Simulation summary

Calculations on an O vacancy with 2 N in place of 2 O beside it near the interface of amorphous SiO2 on amorphous InGaZnO4 (at a depth of 0.3 Å in amorphous SiO2 from interface 1) with TASK (remark: one site in one model; a metastable level in HSE06; involves a charge at which two N have bonded as N2 or its anion; includes a wider rearrangement of the stack; an unsure charge correction; the same calculation in HSE06 missed its lab check) yield a (+6/+5) charge transition level above the a-InGaZnO4 VBM of 0.69 eV.
With TASK, we obtain for substitutional nitrogen (N_O) near the interface in an amorphous Al2O3-on-InGaZnO4 stack, both layers amorphous (at a depth of 2.7 Å in amorphous InGaZnO4 from interface 2) (remark: one site in one model; the glass itself may hold the carrier; the defect moves or rebonds away from this site; an unsure charge correction; the same calculation in HSE06 missed its lab check) a (+5/+4) charge transition level above the a-InGaZnO4 VBM of 0.65 eV.
Calculations on substitutional carbon (C_O) near the interface in an amorphous HfO2-on-InGaZnO4 stack, both layers amorphous (at a depth of 3.1 Å in amorphous InGaZnO4 from interface 1) with HISS (remark: one site in one model; a metastable level in HSE06; the glass itself may hold the carrier; includes a wider rearrangement of the stack; its depth differs with its charge; the same calculation in HSE06 missed its lab check) yield a (+3/+2) charge transition level above the a-InGaZnO4 VBM of 3.22 eV.